First-principles data

Compound  System  Functional  Remark  Result
RuAl(110) (clean surface)  surface Al atom (bonded to 6 Ru and 4 Al, and to W of the adsorbate; 0.1 Å below the adsorbate-free surface's top heavy atom; one of 2 alike) beside reacted WCl6 (split into Cl4W (on Al and Ru) and 2 × Cl (on Al and Ru)), coverage 1.00 per nm²  PBEsol ΔSCF on r2SCAN+rVV10 geometries  its lab check passed, but had no case like this; other products may be lower  core-level Al 2p3/2 binding-energy shift (relative to the substrate's own line) 0.38 eV
clean α-Al2O3(0001)  surface Al atom (bonded to 3 O, and to C of the adsorbate; 0.4 Å above the adsorbate-free surface's top heavy atom; one of 3 alike) beside intact adsorbed AlMe3, coverage 0.73 per nm²  r2SCAN ΔSCF on r2SCAN+rVV10 geometries  its lab check passed, but had no case like this; at best metastable, as a reacted form is lower  core-level Al 2p3/2 binding-energy shift (relative to the substrate's own line) 0.22 eV; initial-state part of the Al 2p3/2 shift (relative to the substrate's own line) -0.03 eV; final-state (screening) part of the Al 2p3/2 shift (relative to the substrate's own line) 0.25 eV
AlN(10-10) (clean surface)  surface Al atom (bonded to 3 N, and to O of the adsorbate; level with the adsorbate-free surface's top heavy atom) beside intact adsorbed HCOOH, coverage 1.08 per nm²  HSE06 ΔSCF on r2SCAN+rVV10 geometries  its lab check passed, but had no case like this; at best metastable, as a reacted form is lower  core-level Al 2p3/2 binding-energy shift (relative to the substrate's own line) 0.57 eV
bare NiAl(110)  surface Al atom (bonded to 6 Ni and 4 Al, and to Br of the adsorbate; 0.1 Å above the adsorbate-free surface's top heavy atom; one of 4 alike) beside intact adsorbed TiBr4, coverage 1.08 per nm²  r2SCAN ΔSCF on r2SCAN+rVV10 geometries  its lab check passed, but had no case like this  core-level Al 2p3/2 binding-energy shift (relative to the substrate's own line) 0.34 eV; initial-state part of the Al 2p3/2 shift (relative to the substrate's own line) 0.49 eV; final-state (screening) part of the Al 2p3/2 shift (relative to the substrate's own line) -0.15 eV